When the reaction COOH* → CO* + OH* on Si-terminated PtSi(011) (axes b < a < c) is calculated with RPBE//rev-vdW-DF2, the Ea from the adsorbed reactant is 0.71 eV.